DFT results

Q: What does HSE give for Si on Ga's site with added H near the interface of Al2O3 on cation-terminated In0.5Ga0.5As(001) (3.7 Å into the In0.5Ga0.5As from interface 1, the upper cation-terminated (001) face of In0.5Ga0.5As against Al2O3) (remark: one site in one model; the passivant doesn't stay bonded at the defect; includes a wider rearrangement of the stack; this method missed its lab check)?
A: The energy of the +2/0 transition level relative to the valence-band edge of In0.5Ga0.5As is 0.44 eV.